[PBE+D3] ordered Mg₀.₅Zn₀.₅O [P3m1], neutral missing O atom (site 5 of 6), 36-atom supercell, elemental reference states (remark: doubtful: it includes the strain energy of another functional's geometry): formation energy = 5.2 eV